Computed values

crystal, system, theory, remark, "O K-edge XANES peak height (absolute cross section, peak 1 of 2) [Mb]", O K-edge XAS intensity at the top of peak 2 of 2 (as a cross section) [Mb]
a-InGaZnO (In:Ga:Zn = 3:1:2), "O atom (neighbours In at 2.09 Å (which has 5 O), In at 2.16 Å (6 O), In at 2.19 Å (6 O); 3.59 Å from the defect) at an O vacancy (charge +2; the missing O was bonded to 2 In and 1 Ga; nearest metals Ga at 2.4 Å, In at 2.6 Å, Ga at 3.2 Å, In at 3.3 Å and Zn at 3.4 Å), broadening = 1 eV, energy calibrated to expt. ZnO peak", LAK with a full core hole on r2SCAN geometries, not checked against measurements; a learned potential made the glass, 0.97, 0.69